Ag2 Ge1 Li1 in Fm-3m, No. 225 | r²SCAN | dip position in the reflection spectrum 590 nm | reflectivity at the dip wavelength 25 %
Hf2 In1 Te4 in P2/m, No. 10 | r²SCAN+rVV10 | dip position in the reflection spectrum 420 nm | reflectivity at the dip wavelength 31 %
Ba2 Ga1 In1 Pt6 in R-3m, No. 166 | r²SCAN | dip position in the reflection spectrum 580 nm | reflectivity at the dip wavelength 48 %
Al1 Ru5 Si2 Y2 in P4/mbm, No. 127 | r²SCAN | dip position in the reflection spectrum 610 nm | reflectivity at the dip wavelength 41 %
C3 Nb2 Zr1 in Immm, No. 71 | r²SCAN | dip position in the reflection spectrum 520 nm | reflectivity at the dip wavelength 30 %
Ag4 Ca1 In2 Mg1 in R-3m, No. 166 | r²SCAN | dip position in the reflection spectrum 420 nm | reflectivity at the dip wavelength 61 %
Mg5Ag6Ga in Immm | r²SCAN | dip position in the reflection spectrum 700 nm | reflectivity at the dip wavelength 64 %
Cu4 K1 Sb2 in R-3m, No. 166 | r²SCAN | dip position in the reflection spectrum 610 nm | reflectivity at the dip wavelength 33 %